Computed values

crystal & space group & system & functional & remark & result \\
\hline
L12 Co₃V & - & As replacing vanadium, 1 in 8 & optPBE-vdW & - & average DOS within approximately ±0.4 eV of the Fermi level 1.014 states/eV per atom \\
Br₂Cl₂Mn & P1̄ & Bi replacing Mn, 1 in 6 & r²SCAN+rVV10 & - & total spin moment ms of the cell 14 μB; largest single-site spin moment (m_max) 3.067 μB \\
NiZr₃ & Cmcm & Zn replacing Ni, 1 in 6 & r²SCAN+rVV10 & - & ΔE_sub 0.71 eV \\
SrCaPb & Pnma & Ga substituting for Pb, 1 in 8 & HSE06 & doubtful: the moment doesn't fit the electron count, so bands are partly filled on this k-mesh & computed HOMO-LUMO energy gap ΔEHL 0.000 eV; total spin moment ms of the cell 0.750 μB; largest single-site spin moment (m_max) 0.222 μB \\
In4AlAs5 & Cm & neutral Al-on-In antisite (site 1 of 2), 30-atom cell & r²SCAN & - & avg. 1NN radial relaxation around the defect (+ outward, − inward) -0.145 Å; greatest distance moved by any host atom 0.154 Å \\
N₄OTi₈ & P4̄m2 & C replacing N (site 2 of 3), 1 in 8 & PBEsol & - & ΔE_sub 1.97 eV \\
HfO₇V₂ & Pa3̄ & Re replacing vanadium, 1 in 8 & HSE06 & - & a 8.907 Å; doped-site bond distance d_avg, averaged over the 4 nearest neighbours 1.797 Å; volume change per atom 1.421 % \\
CrRh₂(101) surface & I4/mmm & 12.9 Å film & MS-PBEl & - & vacuum work function 4.39 eV \\
Pb₃SSe₂ & Cmcm & - & LDA & - & heat of formation -0.56 eV per atom \\
ordered BaLaSi₁.₅Ge₀.₅ & Cm & - & MS-B86bl & - & average DOS within approximately ±0.4 eV of the Fermi level 0.651 states/eV per atom \\
BaO₂Zn(010) surface & Pna2₁ & 7.3 Å film & PBEsol+D3(BJ) & - & VBM depth below vacuum 3.50 eV \\
CoPdNi2 & P4/mmm & (110) surface, 7.3 Å film & HSE06 & doubtful: the run may have ended in a false, metastable or unconverged electronic or spin state & vacuum work function 4.38 eV \\
Hf₂MoPtSi₂ & Pmc2₁ & - & MACE-MPA-0 (machine-learned potential) & - & bulk modulus B0 186 GPa \\
H₆IrNaPb & F4̄3m & Bi replacing Pb, 1 in 4 & r²SCAN+rVV10 & doubtful & total spin moment ms of the cell 0.309 μB; largest single-site spin moment (m_max) 0.043 μB \\
W5As4 & I4/m & (110) surface, 13.6 Å film & rev-vdW-DF2 & - & average DOS within approximately ±0.2 eV of the Fermi level 0.589 states/eV per atom \\
AgCu7 & P2/m & - & PBEsol & - & atomic volume 12.0 Å³/atom \\
BiBrPo & P3m1 & isolated sheet, 3 layers & r²SCAN+D3(BJ) & - & cleavage energy 0.50 J m-2 \\
Se₃Sn₂(010) surface & Pnma & 6.0 Å film & HSE03 & doubtful: the cells may differ in a second way, such as a distortion that only some of them made, so their differences needn't come from the stated change & VBM depth below vacuum 6.10 eV \\
PSc₂Te₂ & - & Cl replacing Te in a sheet, 12.5% Cl & r²SCAN & - & vacuum work function 5.70 eV \\
Co5Cu & P-6m2 & (11-20) surface, 3.7 Å film & HSE06 & doubtful: the run may have ended in a false, metastable or unconverged electronic or spin state & magnetic moment per atom 1.68 μB per atom \\
Ca₃O₅Si & P6₃mc & Cl replacing O (site 3 of 3), 1 in 20 & PBEsol & - & total spin moment ms of the cell 1 μB; largest single-site spin moment (m_max) 0.067 μB \\
Mg2GaPN4 & Pmn21 & Cu substituting for Mg, 25% Cu & B1WC & - & computed largest Eg near the Fermi energy 1.900 eV; total spin moment ms of the cell 1 μB; largest single-site spin moment (m_max) 0.540 μB \\
ordered Ga₀.₇₅Al₀.₂₅P₀.₅Sb₀.₅ & Pmm2 & neutral Sb on the P site (next to 2 Al and 2 Ga), 32-atom cell & PBEsol & - & computed largest Eg near the Fermi energy 0.292 eV; computed HOMO-LUMO energy gap ΔEHL 0.292 eV \\
orthorhombic FeLuO₃(100) surface & - & 8.3 Å film & HSE06 & - & electron affinity χ 3.62 eV \\